Simulation summary

compound	system	functional	remark	change in adsorption energy relative to the clean surface (positive = weaker binding) [eV]
Ru(CO)4 adsorbed on Ru(0001) precovered with 5.0 O per nm²	1.59 nm² cell	RPBE//rev-vdW-DF2	the same calculation in rev-vdW-DF2 missed its lab check on clean surfaces; a ligand is bound by another atom than usual; an adsorbed state may be short-lived; it may split as it lands; the clean surface's cell may differ in width	0.55
HCO adsorbed on the Rh(111) surface with 1.3 preadsorbed acetylacetonate ligands per nm²	1.57 nm² cell, acac: acetylacetonate	rev-vdW-DF2	this method missed its lab check on clean surfaces; an adsorbed state may be short-lived; the clean surface's cell may differ in width	-0.03
MoH2(EtCp)2 adsorbed on Mo(110) precovered with 9.1 CO per nm²	1.75 nm² cell	RPBE//rev-vdW-DF2	the same calculation in rev-vdW-DF2 missed its lab check on clean surfaces; an adsorbate's ring lies on the surface, and has nearly left its metal; an adsorbed state may be short-lived; it may split as it lands	3.50